Calculated properties

1. MgBe2H6 [P21/c]: r²SCAN net magnetic moment 0.00 μB/atom
2. AlSi6 [Pmma]: r²SCAN net magnetic moment 0.00 μB/atom
3. Bi2ZrO5 [P4_2/n]: r²SCAN+rVV10 net magnetic moment 0.00 μB/atom
4. TiCrB4 [Pbam]: r²SCAN net magnetic moment 0.00 μB/atom
5. La2Rh3Ge [R-3m]: GGA-PBEsol net magnetic moment 0.00 μB/atom
6. NbMn2C2 [P-3]: GGA-PBEsol net magnetic moment 0.20 μB/atom
7. ScAlP2 [Pmn2_1]: r²SCAN+rVV10 net magnetic moment 0.00 μB/atom
8. GdIBr [P6_3mc]: r²SCAN+rVV10 (remark: the magnetic order is undecided) net magnetic moment 2.67 μB/atom
9. K3CoFe3O8 [P1]: HSE net magnetic moment 0.00 μB/atom
10. FeTiO3F [Pc]: r²SCAN+U net magnetic moment 0.00 μB/atom
11. ordered Cs0.5Li0.5Sn [Fd-3m]: r²SCAN net magnetic moment 0.00 μB/atom
12. MgNi5As4 [C2/m]: r²SCAN+rVV10 net magnetic moment 0.00 μB/atom